First-principles data

* BaAg2ZnF8 (P-1), neutral F_{i}, 36-atom cell, from the pure elements: PET-MAD-S 1.6 (machine-learned potential) formation energy -1.49 eV
* Ti2TaMo3 (P4mm), (110) facet, 4.4 Å film: PET-OMAD-S (machine-learned potential) surface energy 2.41 J/m²
* RbLaTl2I6 (R3), neutral V_{Tl} (site 2 of 2), 30-atom cell: rMS-RPBEl net spin moment of the cell 1 μB, largest spin moment on one atom 0.088 μB
* Ga5Al3N7P (P3m1), Fe_{Ga} (site 2 of 5), 20% Fe: r²SCAN (remark: doubtful: the moment doesn't fit the electron count, so bands are partly filled on this k-mesh) net spin moment of the cell 4.403 μB, largest spin moment on one atom 3.811 μB
* In3Ga2P4As (I-4m2), Cd_{In} (next to 2 As and 2 P), 1 in 9: HSE06 theoretical widest gap near the Fermi level 1.244 eV, theoretical gap between filled and empty levels 0.000 eV
* Pt5CdP (P4/mmm), neutral P_{Pt} (11-fold site), 28-atom cell, from the pure elements: PBEsol+SOC (remark: doubtful: it includes the strain energy of another functional's geometry) formation energy 0.71 eV
* V7Ru (I4/mmm): HSE12 density of states within about 0.2 eV of the Fermi level 0.750 states/eV per atom
* SrTiSn3 (P63/mmc): SevenNet-l3i5 (machine-learned potential) lowest optical phonon at the zone centre (negative if imaginary) 35.94 cm⁻¹
* Ti6RuCo3Cu2 (P4mm), Fe_{Ru}, 1 in 4: GGA-PBEsol density of states within about 0.4 eV of the Fermi level 1.077 states/eV per atom, spin polarisation near the Fermi level 0.71 %, largest spin moment on one atom 0.332 μB
* Pt3Ni7 (Pmm2): PET-OMat-S (machine-learned potential) formation energy -0.02 eV per atom [expt.: Pt0.3Ni0.7 (alloy, Fm-3m): formation enthalpy -7.811 kJ/mol, or -0.08096 eV/atom (298 K, solid solution, from solid Pt and Ni)]
* Al7P3As4 (R3m), neutral V_{Al} (site 5 of 7), 42-atom cell: rev-vdW-DF2 (remark: doubtful: the moment doesn't fit the electron count, so bands are partly filled on this k-mesh) net spin moment of the cell 1.512 μB, largest spin moment on one atom 0.224 μB
* Sr2SnO4 (strontium orthostannate) (P42/ncm), Mn_{Sn}, 1 in 4: SCAN+rVV10 (remark: doubtful: it includes the strain energy of another functional's geometry) substitution energy -1.02 eV
* KCdCO3F (P-6c2), neutral V_{Cd}, 42-atom cell: optB88-vdW largest spin moment on one atom 0.165 μB
* TiNbNi2Zn2, (10-10) film, about 15 Å thick, with Pt for the outermost Ni: GGA-PBEsol work function 5.01 eV
* Ni4Cu3In3 (P-3m1), Zn_{Cu} (6-fold site), 1 in 9: r2SCAN-L substitution energy -0.54 eV
* Nb2AuC (R-3m), neutral Nb interstitial, 28-atom cell: WC density of states within about 0.4 eV of the Fermi level 0.510 states/eV per atom
* VHf2TaC4 (R-3m), (11-20) facet, 6.3 Å film: r²SCAN density of states within about 0.2 eV of the Fermi level 0.352 states/eV per atom
* CdHgSe2 (I-42d), neutral Cd_{i}, 32-atom cell: r²SCAN largest shift of a host atom 2.993 Å
* Rh2Ni2AsP (P4mm), Ir substituting for Rh (next to 1 P), 1 in 8: TM density of states within about 0.4 eV of the Fermi level 0.222 states/eV per atom
* KTlSe3 (Cmc21), (110) facet, 18.0 Å film: PET-MAD-S 1.6+D3(BJ) (machine-learned potential) surface energy 0.33 J/m²
* Sr3TaGa2O9 (P-3m1), Si_{Ga}, 1 in 4: r2SCAN+SOC density of states within about 0.4 eV of the Fermi level 0.318 states/eV per atom
* Ca6Pt5Ag (Cmmm), (010) facet, 22.0 Å film: HISS theoretical band gap 0.00 eV
* Ti5Si3 (P63/mcm): mBEEF density of states within about 0.4 eV of the Fermi level 0.640 states/eV per atom
* V2ReMoS8 (Pmm2): HSE06 density of states within about 0.4 eV of the Fermi level 0.204 states/eV per atom